Simulation summary

DFT-PBEsol predicts that GeSi4C5 (P3m1) (+0.5% biaxial strain in the (0001) plane) has an a-axis lattice constant of 3.125 Å, a cell parameter along the c axis of 12.71 Å, a mass density of 3.785 g/cm³, an average nearest-neighbour interatomic distance of 1.896 Å, a d_min(C–first shell) of 1.885 Å and a longest C–neighbour distance in the first coordination sphere of 1.989 Å. optB88-vdW gives Cd4Rh2HgSi (R3m) a volume of 20 A^3/atom.